* interstitial O near the interface of SiO2 on 4H-SiC(11-20), 3.5 Å into the amorphous SiO2 from interface 1, bonded to 1 O + 1 Si at charge +1, bonded to 2 Si at charge -2: TASK (remark: one site in one model; the defect moves or rebonds away from this site; not converged with the cell's size; its depth differs with its charge; the same calculation in HSE06 missed its lab check) effective Hubbard correlation energy U of the defect at charge -1 -1.46 eV
* As vacancy close to the interface between Al2O3 and the As-terminated GaAs(001) surface, 6.5 Å into the GaAs from interface 1, the upper As-terminated (001) face of GaAs against Al2O3, at a site bonded to 4 Ga: HISS (remark: one site in one model; the same calculation in HSE06 missed its lab check) effective Hubbard correlation energy U of the defect at charge +2 -0.36 eV, effective Hubbard correlation energy U of the defect at charge +1 1.12 eV